Compound  Space group  Functional  Result  experiment
hexagonal lanthanum phosphate  -  PBEsol, quasi-harmonic to first order  orientationally averaged linear TEC α at room temperature (GGA-PBEsol) 4.1 ppm/°C; average αL (PBEsol, 300–1000 K) 5.1 ppm/°C; average Grüneisen parameter at room temperature (PBEsol) 0.65; PBEsol linear CTE along a at room temperature 1.3 ppm/°C; CTE along b at room temperature (PBEsol) 1.3 ppm/°C; αc (300 K, PBEsol) 9.7 ppm/°C  LaPO4 (monazite, P21/c): linear thermal expansion coefficient 10 10⁻⁶/K (dilatometry), linear thermal expansion coefficient 10.5 10⁻⁶/K
Cs4SrCl6  R-3c  PBEsol, quasi-harmonic to first order  orientationally averaged linear TEC α at room temperature (GGA-PBEsol) 47.5 ppm/°C; average Grüneisen parameter at room temperature (PBEsol) 1.75  -
rhombohedral magnesium nitride chloride  R-3m, No. 166  PBEsol, quasi-harmonic to first order  orientationally averaged linear TEC α at room temperature (GGA-PBEsol) 17.2 ppm/°C; average αL (PBEsol, 300–1000 K) 18.9 ppm/°C; average Grüneisen parameter at room temperature (PBEsol) 1.72; αV BT (300 K, PBEsol) 4.20 MPa/K  -
rhombohedral CsO2Tl  R-3m, No. 166  PBEsol, quasi-harmonic to first order  orientationally averaged linear TEC α at room temperature (GGA-PBEsol) 18.2 ppm/°C; average Grüneisen parameter at room temperature (PBEsol) 1.99; PBEsol linear CTE along a at room temperature 17.1 ppm/°C; CTE along b at room temperature (PBEsol) 17.1 ppm/°C; αc (300 K, PBEsol) 20.5 ppm/°C  -
chalcopyrite BCuS2  -  PBEsol, quasi-harmonic to first order  orientationally averaged linear TEC α at room temperature (GGA-PBEsol) 7.4 ppm/°C; average αL (PBEsol, 300–1000 K) 9.0 ppm/°C; average Grüneisen parameter at room temperature (PBEsol) 1.19; αV BT (300 K, PBEsol) 2.77 MPa/K; PBEsol linear CTE along a at room temperature 11.1 ppm/°C; CTE along b at room temperature (PBEsol) 11.1 ppm/°C  -
cubic AlIr2Zr3  Fd-3m, No. 227  PBEsol, quasi-harmonic to first order  orientationally averaged linear TEC α at room temperature (GGA-PBEsol) 8.2 ppm/°C; average αL (PBEsol, 300–1000 K) 8.7 ppm/°C; average Grüneisen parameter at room temperature (PBEsol) 1.97  -
hexagonal AlSc2  P63/mmc, No. 194  PBEsol, quasi-harmonic to first order  orientationally averaged linear TEC α at room temperature (GGA-PBEsol) 11.0 ppm/°C; average αL (PBEsol, 300–1000 K) 11.7 ppm/°C; average Grüneisen parameter at room temperature (PBEsol) 1.24; αV BT (300 K, PBEsol) 2.38 MPa/K  -
LuY2O4Br  Cmcm  PBEsol, quasi-harmonic to first order  orientationally averaged linear TEC α at room temperature (GGA-PBEsol) 7.4 ppm/°C; average αL (PBEsol, 300–1000 K) 8.5 ppm/°C; average Grüneisen parameter at room temperature (PBEsol) 1.23; αV BT (300 K, PBEsol) 2.54 MPa/K  -
orthorhombic Pt3Rb2Se4  Fmmm, No. 69  PBEsol, quasi-harmonic to first order  orientationally averaged linear TEC α at room temperature (GGA-PBEsol) 23.9 ppm/°C; average Grüneisen parameter at room temperature (PBEsol) 0.86; αV BT (300 K, PBEsol) 1.27 MPa/K  -
orthorhombic CsO6SbU  Imma, No. 74  PBEsol, quasi-harmonic to first order  orientationally averaged linear TEC α at room temperature (GGA-PBEsol) 5.0 ppm/°C; average αL (PBEsol, 300–1000 K) 6.1 ppm/°C; average Grüneisen parameter at room temperature (PBEsol) 0.67  -
orthorhombic zinc diphosphide  Pna21, No. 33  PBEsol, quasi-harmonic to first order  orientationally averaged linear TEC α at room temperature (GGA-PBEsol) 6.7 ppm/°C; average αL (PBEsol, 300–1000 K) 7.7 ppm/°C; average Grüneisen parameter at room temperature (PBEsol) 0.84; αV BT (300 K, PBEsol) 1.53 MPa/K  -
Rh4Pt2Al7  R-3m  PBEsol, quasi-harmonic to first order  orientationally averaged linear TEC α at room temperature (GGA-PBEsol) 9.1 ppm/°C; average αL (PBEsol, 300–1000 K) 9.9 ppm/°C; average Grüneisen parameter at room temperature (PBEsol) 1.93  -